aqueous cleavage of the In-O bond of In(OH)2(H2O)-OSn(OH)3 (a cluster model of an oxide of In, Ga, Zn or Sn, such as IGZO or ITO) by HCl, microsolvated by 3 additional H2O, c(preassociated etchant) = 1 mol/L, entering ligand first adds to the metal center; ωB97M-V/C-PCM//B3LYP-D4 (remark: this method missed its lab check; the change with temperature is unreliable; the metal has fewer neighbors than in many solids, so may react far more easily than its film; the metal may hold too few waters; ωB97M-V's barriers on metals are below measured ones; forms with a further bridge, which can be much lower, were left out); base-10 logarithm of the per-bond Eyring rate in s⁻¹ at 80 °C and a pre-associated etchant concentration of 1 mol L⁻¹ 3.3